Calculated properties

When the AuAg3 (11-20) surface (space group R-3m, rhombohedral) (8.6 Å thin film) is calculated with BLYP, the work function is 3.91 eV.

When the marcasite-type OsP2 (010) surface (11.8 Å thin film) is calculated with WC (remark: doubtful: it includes the strain energy of another functional's geometry), the surface energy is 2.12 J/m2.

When the (001) surface of ScZn2 (space group I41/amd) (5.9 Å film) is calculated with LDA, the work function is 3.42 eV.

We ran revPBE on an ultrathin sheet of Ge2SSe (space group P21/m, monoclinic) (1-layer) and found that its electron affinity is 3.23 eV.

When Na3AgGe2S6 (space group P1, triclinic) is calculated with AM05 (remark: doubtful: it includes the strain energy of another functional's geometry), the energy of formation is -0.61 eV/atom.

When TaNbN2 (space group P-3m1) is calculated with MACE-MPA-0 (machine-learned potential), the shear modulus (Hill average) is 166.1 GPa, the Young's modulus (Hill average) is 436.8 GPa, the elastic constant C11 is 626.9 GPa, the elastic constant C12 is 286.5 GPa, the elastic constant C13 is 257.5 GPa and the elastic constant C33 is 690.8 GPa.

We ran r²SCAN+rVV10 on Sn2Pt2S3Se5 (space group Pm, monoclinic) and found that its hole mass (harmonic mean over directions) is 0.441 m_e.

When the HfSiO4 (010) surface (space group Cmmm, orthorhombic) (16.3 Å thin film) is calculated with PBEsol, the surface energy is 1.42 J/m2.

We ran MACE-MPA-0+D3(BJ) (machine-learned potential) on a neutral V_Se center (site 4 of 7) in W4Se7Te (space group Pm, monoclinic) (24-atom supercell, referenced to the pure elements) and found that its defect formation energy is 3.14 eV.

When Al6As3Sb2P (space group Cm, monoclinic) is calculated with PBE (remark: doubtful: it includes the strain energy of another functional's geometry), the energy of formation is -0.38 eV/atom.

When the LuNbO4 (001) surface (space group P21, monoclinic) (16.0 Å thin film) is calculated with PBEsol, the electron affinity is 0.99 eV.

We ran rVV10 on a Co_Cr center in CrNbS4 (space group P-6m2, hexagonal) (substituted fraction x = 1/4) (remark: doubtful: the cells may be in different spin or electronic states, so their differences needn't come from the stated change) and found that its density of states within about 0.4 eV of the Fermi level is 0.616 states/eV per atom, its spin polarisation near the Fermi level is 17.40 %, its net spin moment of the cell is 3.363 μB and its largest spin moment on one atom is 1.087 μB.

When HgMnO3 (space group Pm-3m, cubic) is calculated with r²SCAN, the largest spin moment on one atom is 2.421 μB.

When BaSrSbVO6 (space group Pm, monoclinic) is calculated with LDA+U, the density of states within about 0.4 eV of the Fermi level is 0.109 states/eV per atom, the spin polarisation near the Fermi level is 59.43 % and the largest spin moment on one atom is 0.777 μB.

When the CsCl-type RuSi (110) surface (12.3 Å thin film) is calculated with optB88-vdW (remark: doubtful: it includes the strain energy of another functional's geometry), the surface energy is 1.58 J/m2.

We ran PBEsol on a thin film exposing the (001) face of Ni2Cu3 (~12 Å thick ({110} of the parent cubic lattice), outermost Cu replaced by Ag) (remark: doubtful) and found that its density of states within about 0.2 eV of the Fermi level is 0.817 states/eV per atom.

We ran PET-OMAD-S (machine-learned potential) on the Ge3Si (10-10) surface (space group P63mc, hexagonal) (13.7 Å layer with hydrogen surface passivation) and found that its surface energy relative to the bulk and H2 molecules is 0.241 J/m².

When a neutral V_S center (site 1 of 2) in Sn3S2Se4 (space group P3m1, trigonal) (36-atom supercell) is calculated with PBE+D3(BJ), the mean outward shift of the defect site's first shell of neighbours is 0.037 Å and the largest shift of a host atom is 0.682 Å.

When half-Heusler TiCoSb is calculated with WC (remark: doubtful: it includes the strain energy of another functional's geometry), the energy of formation is -0.69 eV/atom.

When an ultrathin sheet of BP (space group P-6m2, hexagonal) (4-layer) is calculated with LDA (remark: doubtful), the electron affinity is 4.77 eV.

We ran r²SCAN on a neutral V_Zn center (site 2 of 2) in MgZn3O4 (space group Amm2, orthorhombic) (32-atom supercell) and found that its mean outward shift of the defect site's first shell of neighbours is 0.211 Å and its largest shift of a host atom is 0.216 Å.

When an Al_Ni center in CoPtPdNi (space group Pmmm, orthorhombic) (12.5% Al substitution) is calculated with PBE, the lattice constant a is 3.625 Å, the lattice constant b is 3.834 Å, the lattice constant c is 3.876 Å, the mean distance from the doped site to its 12 nearest neighbours is 2.691 Å and the change in volume per atom is 0.537 %.

When the IrCoGeSi (001) surface (space group P21, monoclinic) (9.6 Å thin film) is calculated with PBEsol (remark: doubtful: it includes the strain energy of another functional's geometry), the surface energy is 1.80 J/m2.

When InGaNAs (space group Pmc21, orthorhombic) is calculated with PET-OMat-S (machine-learned potential), the bulk modulus is 78 GPa.